First-principles data

Q: What does transition-state theory on rev-vdW-DF2//r²SCAN+rVV10 give for the reaction [C2H4S2]H* + Hf(NMe2)4 → [C2H4S2]Hf(NMe2)3* + HNMe2 (Hf(NMe2)4 = tetrakis(dimethylamido)hafnium) at a full inhibitor layer of 1,2-ethanedithiol (bound by ethanedithiol + OH* → C2H5S2* + H2O; 3.3 per nm²) on amorphous HfO2 with 6.7 OH per nm² (1.19 nm² cell, gas at 10 Pa) (remark: not checked against measurements; one patch of a glass that a learned potential made; with estimated vibrations)?
A: The Arrhenius activation energy referenced to the adsorbed state at 250 °C is 0.23 eV, the log10(k/s⁻¹) from the adsorbed state at 250 °C is 10.9, the base-10 logarithm of the reverse rate coefficient in s⁻¹ at 250 °C is 8.7 and the log10 of the reaction probability per surface collision at 250 °C is -3.6.

Q: What does transition-state theory on optB88-vdW//r²SCAN+rVV10 give for the reaction [C5H7O2]* + Ru(cymene)(chd) → [C5H7O2]Ru(cymene)* + chd (Ru(cymene)(chd) = (1,3-cyclohexadiene)(p-cymene)ruthenium) at a full inhibitor layer of acetylacetone (enol) (bound by Hacac → C5H7O2* + ½ H2; 3.4 per nm²), less one molecule per cell, on clean TiN (100) facet (1.78 nm² surface unit cell, gas-phase pressure of 10 Pa) (remark: not checked against measurements; a higher saddle may lie on the way; from a constrained structure, not a true saddle; its electronic state is in doubt; with estimated vibrations)?
A: The Arrhenius activation energy referenced to the adsorbed state at 250 °C is 2.73 eV and the log10(k/s⁻¹) from the adsorbed state at 250 °C is -13.7.

Task: estimate the transition-state theory on r²SCAN+rVV10 result for the reaction SiH(NMe2)3 → Si(NMe2)3* + H* (SiH(NMe2)3 = tris(dimethylamino)silane) at a full inhibitor layer of aniline (bound by aniline → C6H6N* + ½ H2; 2.7 per nm²) on W (110), bare (1.48 nm² surface unit cell, gas-phase pressure of 10 Pa) (remark: not checked against measurements; with estimated vibrations).
Answer: Arrhenius activation energy referenced to the adsorbed state at 250 °C 1.63 eV, log10 A (s⁻¹), reaction from the adsorbed state, 250 °C 10.3, log10(k/s⁻¹) from the adsorbed state at 250 °C -5.4, base-10 logarithm of the reverse rate coefficient in s⁻¹ at 250 °C -6.0 and log10 of the reaction probability per surface collision at 250 °C -16.7

Q: What does transition-state theory on ωB97M-V//r²SCAN+rVV10 give for the reaction MoH2(C5H5)* + H2 → MoH3(C5H5)* + H* (with that H on an atom that held the fragment) on methylated amorphous SiO2 (a model of SiOCH), with 2.8 Si-CH3 and 1.4 OH per nm², carrying the product of O-H* + MoCp2H2 → O-MoH2(C5H5)* + CpH (1.45 nm² cell, gas at 10 Pa) (remark: not checked against measurements; one patch of a glass that a learned potential made; the slab may have a lower form; with estimated vibrations)?
A: The Arrhenius activation energy referenced to the adsorbed state at 250 °C is 1.39 eV, the log10(k/s⁻¹) from the adsorbed state at 250 °C is -0.1, the base-10 logarithm of the reverse rate coefficient in s⁻¹ at 250 °C is 12.0 and the log10 of the gross forward rate per site in s⁻¹ at 250 °C, not corrected for the reverse reaction is -9.1.

Q: What does transition-state theory on optB88-vdW//r²SCAN+rVV10 give for the reaction HfCl4 → HfCl3* + Cl* at a full inhibitor layer of aniline (bound by aniline → C6H6N* + ½ H2; 4.0 per nm²) on (0001)-oriented Ru with a (2×2) superstructure of hcp-bound O (one O per four surface Ru atoms) (1.76 nm² surface unit cell, gas-phase pressure of 10 Pa) (remark: not checked against measurements; an inhibitor lifts off the surface, over an unknown barrier; from a constrained structure, not a true saddle; includes a rearrangement of the surface; the inhibitors move aside, over an unknown barrier; the top may be a constrained point on the way into the layer; with estimated vibrations)?
A: The Arrhenius activation energy referenced to the adsorbed state at 250 °C is 1.03 eV, the log10(k/s⁻¹) from the adsorbed state at 250 °C is 2.8 and the log10 of the gross forward rate per site in s⁻¹ at 250 °C, not corrected for the reverse reaction is -5.8.